Simulation summary

| crystal | case | functional | remark | C_Q(¹¹⁵In) [MHz] |
|---|---|---|---|---|
| amorphous In-Ga oxide (In:Ga = 2:1) | In atom (bonded to 6 O; 3.40 Å from the defect) at an O vacancy holding one H (charge -1; as H on metal; the missing O was bonded to 2 In and 1 Ga; nearest metals In at 1.9 Å, In at 2.0 Å, Ga at 2.8 Å, In at 3.4 Å and In at 3.4 Å) | LAK on r²SCAN geometries | such values missed their lab check, which had only other elements; a learned potential made the glass; it may ionize in a larger cell; metals trap two of the electrons, and in HSE06 such forms are almost never as stable as charge +1; includes a lasting rearrangement of the glass; the sign means little, as η is near 1 | -299 |
| amorphous In-Zn-O with In:Zn = 5:1 | In atom (bonded to 5 O at 2.04 to 2.31 Å), no defects, quench #7 | LAK on r²SCAN geometries | such values missed their lab check, which had only other elements; a learned potential made the glass | -263 |